Calculated properties

Compound	System	Method	Remark	Reaction entropy at 298 K and 1 bar [J/(mol K)]	Zero-point contribution to the reaction enthalpy [kJ/mol]
the gas-phase oxidative addition RhH(CO)3 + H2O → RhH2(OH)(CO)3	-	ωB97X-D3(BJ)	a species has a lower, rearranged form	-147.0	5.9
exchange reaction NbBr5(g) + AlCl3(g) → NbBr4Cl(g) + AlBrCl2(g)	-	ωB97X-D3(BJ)	-	16.1	0.2
gas-phase protolysis Rh(Me-amd)(CO)2 + HCOOH → Rh(HCOO)(CO)2 + HMe-amd	HMe-amd: N,N'-dimethylacetamidine, Me-amd: N,N'-dimethylacetamidinate	ωB97X-D3(BJ)	-	2.3	2.2
gas-phase reaction MoCl5 + cyclo[CH2SiH2CH2SiH2] → Mo(CH2SiH2CH2SiH2Cl)Cl4	second reactant: a molecular model of a carbosilane ring of two Si; surface modeled: a low-k organosilicate	ωB97X-D3(BJ)	-	-165.2	7.8
exchange reaction Nb(CH3)3Cl2(g) + SiH2Cl2(g) → Nb(CH3)2Cl3(g) + SiH2ClCH3(g)	-	ωB97X-D3(BJ)	-	2.1	4.7
gas-phase reaction CH3CH2OH + cyclo[OSiH2OSiH2OSiH2OSiH2] → CH3CH2OSiH2OSiH2OSiH2OSiH2OH	second reactant: a molecular model of a siloxane ring of four Si; surface modeled: silica	ωB97X-D3(BJ)	-	-154.9	4.8
vapor-phase CH4 addition to MoO2F2 producing Mo(CH3O)(OH)F2	-	ωB97X-D3(BJ)	-	-93.9	8.3
exchange reaction Co(CH2CHCH2)(CO)3(g) + BH3(g) → CoH(CO)3(g) + BH2CH2CHCH2(g)	-	ωB97X-D3(BJ)	-	47.7	0.9
MoI4 + NH3 → MoH(NH2)I4 (gas phase, oxidative addition)	-	ωB97X-D3(BJ)	-	-151.1	1.0
gas-phase oxidative addition Ir(EtCp) + NH3 → IrH(EtCp)(NH2)	-	ωB97X-D3(BJ)	-	-176.0	7.8
abstraction RuF5(g) + H(g) → RuF4(g) + HF(g)	-	ωB97X-D3(BJ)	-	41.5	16.6
the gas-phase addition OsO4 + SiH4 → OsO2(SiH3O)(OH)	-	ωB97X-D3(BJ)	-	-110.8	16.6
the gas-phase insertion GeH4 + SiCl2 → GeH3SiHCl2	-	ωB97X-D3(BJ)	-	-135.5	9.2
the gas-phase protolysis Ir(CH2CHCH2)(CO)3 + HCl → IrCl(CO)3 + CH3CHCH2	-	ωB97X-D3(BJ)	-	44.2	7.8
gas-phase ligand exchange Ru(C2H5)Cp(CO)2 + AlI3 → RuCpI(CO)2 + Al(C2H5)I2	-	ωB97X-D3(BJ)	-	20.9	-2.7
the gas-phase ligand exchange TiF4 + SiH2Cl2 → TiHF3 + SiHCl2F	-	ωB97X-D3(BJ)	-	17.0	-3.1